DFT results

- MoTe2 (space group P21/m), r2SCAN structure, axes b < a < c: r2SCAN (remark: without dispersion, so weakly bound layers or chains may lie too far apart) product ρλ of resistivity and mean free path (constant mean free path, from the conductivity's mean over directions) 142 ×10⁻¹⁶ Ω m²
- LiPdIn2 (space group Fm-3m), r2SCAN structure: r2SCAN+SOC product ρλ of resistivity and mean free path (constant mean free path) 12.3 ×10⁻¹⁶ Ω m²
- Li₁₃Sn₅ (space group P3̄m1, trigonal), relaxed using the r2SCAN functional: LAK product ρλ of resistivity and mean free path (constant mean free path, along a) 21.0 ×10⁻¹⁶ Ω m², product ρλ of resistivity and mean free path (constant mean free path, along c) 44.0 ×10⁻¹⁶ Ω m², product ρλ of resistivity and mean free path (constant mean free path, from the conductivity's mean over directions) 25.4 ×10⁻¹⁶ Ω m²
- Ta₂Be₁₇ (space group R3̄m, rhombohedral), relaxed using the r2SCAN functional: PBEsol product ρλ of resistivity and mean free path (constant mean free path, along a) 16.2 ×10⁻¹⁶ Ω m², product ρλ of resistivity and mean free path (constant mean free path, along c) 14.3 ×10⁻¹⁶ Ω m², product ρλ of resistivity and mean free path (constant mean free path, from the conductivity's mean over directions) 15.5 ×10⁻¹⁶ Ω m²
- Li2CuSn (space group F-43m), r2SCAN structure: LAK product ρλ of resistivity and mean free path (constant mean free path) 11.2 ×10⁻¹⁶ Ω m²
- Hf2Hg (space group I4/mmm), r2SCAN structure: HSE06 (remark: the lattice has imaginary phonons at 295 K in one or more functionals) product ρλ of resistivity and mean free path (constant mean free path, along a) 13.0 ×10⁻¹⁶ Ω m², product ρλ of resistivity and mean free path (constant mean free path, along c) 41.5 ×10⁻¹⁶ Ω m², product ρλ of resistivity and mean free path (constant mean free path, from the conductivity's mean over directions) 16.8 ×10⁻¹⁶ Ω m²
- LiCaGe2 (space group Pnma), r2SCAN structure, axes b < a < c: HSE06 product ρλ of resistivity and mean free path (constant mean free path, along a) 37.8 ×10⁻¹⁶ Ω m², product ρλ of resistivity and mean free path (constant mean free path, along b) 17.9 ×10⁻¹⁶ Ω m², product ρλ of resistivity and mean free path (constant mean free path, along c) 50.9 ×10⁻¹⁶ Ω m², product ρλ of resistivity and mean free path (constant mean free path, from the conductivity's mean over directions) 29.4 ×10⁻¹⁶ Ω m²
- RuSb (space group Pnma, orthorhombic), r²SCAN meta-GGA geometry, axes labelled c, a, b from longest to shortest: LAK product ρλ of resistivity and mean free path (constant mean free path, along a) 15.6 ×10⁻¹⁶ Ω m², product ρλ of resistivity and mean free path (constant mean free path, along b) 9.33 ×10⁻¹⁶ Ω m², product ρλ of resistivity and mean free path (constant mean free path, along c) 14.6 ×10⁻¹⁶ Ω m², product ρλ of resistivity and mean free path (constant mean free path, from the conductivity's mean over directions) 12.5 ×10⁻¹⁶ Ω m²
- YPt2Si (space group Pnma), r2SCAN structure, axes c < b < a: r2SCAN+SOC product ρλ of resistivity and mean free path (constant mean free path, along a) 41.9 ×10⁻¹⁶ Ω m², product ρλ of resistivity and mean free path (constant mean free path, along b) 22.3 ×10⁻¹⁶ Ω m², product ρλ of resistivity and mean free path (constant mean free path, along c) 23.1 ×10⁻¹⁶ Ω m², product ρλ of resistivity and mean free path (constant mean free path, from the conductivity's mean over directions) 26.7 ×10⁻¹⁶ Ω m²
- YIr₃B₂ (space group P6/mmm, hexagonal), relaxed using the r2SCAN functional: r2SCAN product ρλ of resistivity and mean free path (constant mean free path, along a) 24.9 ×10⁻¹⁶ Ω m², product ρλ of resistivity and mean free path (constant mean free path, along c) 8.99 ×10⁻¹⁶ Ω m², product ρλ of resistivity and mean free path (constant mean free path, from the conductivity's mean over directions) 15.7 ×10⁻¹⁶ Ω m²
- Pt₂Al (space group Pnma, orthorhombic), r²SCAN meta-GGA geometry, axes labelled c, a, b from longest to shortest: r2SCAN product ρλ of resistivity and mean free path (constant mean free path, along a) 23.9 ×10⁻¹⁶ Ω m², product ρλ of resistivity and mean free path (constant mean free path, along b) 14.6 ×10⁻¹⁶ Ω m², product ρλ of resistivity and mean free path (constant mean free path, along c) 12.3 ×10⁻¹⁶ Ω m², product ρλ of resistivity and mean free path (constant mean free path, from the conductivity's mean over directions) 15.7 ×10⁻¹⁶ Ω m²
- Ca2MgPt2 (space group Immm): TASK (remark: not checked against measurements) product ρλ of resistivity and mean free path (constant mean free path, along a) 13.2 ×10⁻¹⁶ Ω m², product ρλ of resistivity and mean free path (constant mean free path, along b) 12.4 ×10⁻¹⁶ Ω m², product ρλ of resistivity and mean free path (constant mean free path, along c) 20.5 ×10⁻¹⁶ Ω m², product ρλ of resistivity and mean free path (constant mean free path, averaged over directions) 14.6 ×10⁻¹⁶ Ω m²